DFT results

Q: What does PBEsol give for tetragonal Ag₆CaGe₂ [P4/mmm, tetragonal]?
A: The mean density of states in a window of roughly ±0.2 eV centred on EF is 0.278 states/eV per atom.

Q: What does WC give for cubic AuInPdZr [F-43m, cubic]?
A: The mean density of states in a window of roughly ±0.2 eV centred on EF is 0.449 states/eV per atom and the average Fermi velocity is 5.763 10⁵ m/s.

Task: estimate the optB88-vdW result for rhombohedral Al₂Au₂Cd₂Sr [R-3m, rhombohedral].
Answer: mean density of states in a window of roughly ±0.2 eV centred on EF 0.414 states/eV per atom

Task: estimate the OFR2 result for trigonal CdIn₆Sr₂ [P-3m1, trigonal].
Answer: mean density of states in a window of roughly ±0.2 eV centred on EF 0.428 states/eV per atom

Task: estimate the SCAN result for tetragonal AgPt₄Zn₃ [I4/mmm, tetragonal].
Answer: mean density of states in a window of roughly ±0.2 eV centred on EF 0.258 states/eV per atom

Task: estimate the PBEsol result for rhombohedral I₆PbPd [R-3m, rhombohedral] (+1.5% biaxial strain in (0001), no Poisson relaxation) (remark: doubtful: the average over energy may be far from the value at the Fermi level itself, and can even change the other way).
Answer: mean density of states in a window of roughly ±0.2 eV centred on EF 0.476 states/eV per atom

Q: What does PBEsol give for TiNi5 [Cmmm] (+1.5% biaxial strain in the (001) plane, other dimensions held)?
A: The mean density of states in a window of roughly ±0.2 eV centred on EF is 1.101 states/eV per atom, the E_strained − E_unstrained is 7.146 meV/atom and the mean in-plane stress σ∥ (positive = tensile) is 6.628 GPa.

Q: What does r²SCAN+SOC give for CaIrO3 [P6322]?
A: The mean density of states in a window of roughly ±0.2 eV centred on EF is 0.346 states/eV per atom.

Q: What does WC give for tetragonal Mg₅Zr₄ [I4/mmm, tetragonal] (-1% biaxial strain parallel to (110))?
A: The mean density of states in a window of roughly ±0.2 eV centred on EF is 0.729 states/eV per atom.

Q: What does WC give for tetragonal B₄CrNb₄Os [P4/m, tetragonal]?
A: The mean density of states in a window of roughly ±0.2 eV centred on EF is 0.497 states/eV per atom.

Q: What does HISS give for orthorhombic GeMoSi₂Ti₄ [Imm2, orthorhombic] (-1.2% biaxial strain parallel to (001))?
A: The mean density of states in a window of roughly ±0.2 eV centred on EF is 0.397 states/eV per atom, the E_strained − E_unstrained is 2.534 meV/atom and the mean in-plane stress σ∥ (positive = tensile) is -2.518 GPa.

Task: estimate the r²SCAN+rVV10 result for monoclinic Co₇Ta₂ [C2/m, monoclinic].
Answer: mean density of states in a window of roughly ±0.2 eV centred on EF 0.954 states/eV per atom, spin polarisation in the vicinity of the Fermi level -42.65 % and highest spin magnetic moment among all atomic sites 1.726 μB

Task: estimate the OFR2 result for monoclinic Fe₂Hf₃Si₄ [C2/m, monoclinic].
Answer: mean density of states in a window of roughly ±0.2 eV centred on EF 0.474 states/eV per atom

Q: What does HISS give for cubic Ni₇V [Fm-3m, cubic]?
A: The mean density of states in a window of roughly ±0.2 eV centred on EF is 0.168 states/eV per atom, the spin polarisation in the vicinity of the Fermi level is 53.03 % and the highest spin magnetic moment among all atomic sites is 2.373 μB.

Task: estimate the r²SCAN result for tetragonal HfTa₄W₅ [P4/mmm, tetragonal] (+2.4% [100]/[001] shear strain).
Answer: mean density of states in a window of roughly ±0.2 eV centred on EF 0.883 states/eV per atom, E_strained − E_unstrained 2.198 meV/atom and stress in shear 1.686 GPa

Task: estimate the PBEsol result for rhombohedral Fe₂O₆PbZr [R32, rhombohedral].
Answer: mean density of states in a window of roughly ±0.2 eV centred on EF 0.463 states/eV per atom, spin polarisation in the vicinity of the Fermi level -74.88 % and highest spin magnetic moment among all atomic sites 2.383 μB

Q: What does PBEsol give for tetragonal Al₄NbRu₅ [P4/mmm, tetragonal] (external pressure of 3 GPa)?
A: The mean density of states in a window of roughly ±0.2 eV centred on EF is 0.614 states/eV per atom.

Q: What does WC give for tetragonal Co₄Sc₅Si [P4/mmm, tetragonal]?
A: The mean density of states in a window of roughly ±0.2 eV centred on EF is 0.438 states/eV per atom and the highest spin magnetic moment among all atomic sites is 0.620 μB.

Q: What does TM give for Mg2Au2Ga [Immm]?
A: The mean density of states in a window of roughly ±0.2 eV centred on EF is 0.280 states/eV per atom.

Q: What does r²SCAN give for tetragonal GaRh₆Ti [P4/mmm, tetragonal]?
A: The mean density of states in a window of roughly ±0.2 eV centred on EF is 0.770 states/eV per atom.

Task: estimate the LDA (VWN) result for tetragonal Al₄Co₃Ru [P4/mmm, tetragonal].
Answer: mean density of states in a window of roughly ±0.2 eV centred on EF 0.393 states/eV per atom

Q: What does rMS-RPBEl give for trigonal AgIn₂NiPd₂ [P3m1, trigonal] (lattice parameters set to NiAgCu₂In₂ values)?
A: The mean density of states in a window of roughly ±0.2 eV centred on EF is 0.429 states/eV per atom.

Task: estimate the r²SCAN result for MgAu2Ga [Fm-3m] (on the lattice of MgAu2Al).
Answer: mean density of states in a window of roughly ±0.2 eV centred on EF 0.260 states/eV per atom

Task: estimate the rev-vdW-DF2 result for tetragonal Al₂Ru₃Ti₂W [P4mm, tetragonal].
Answer: mean density of states in a window of roughly ±0.2 eV centred on EF 0.677 states/eV per atom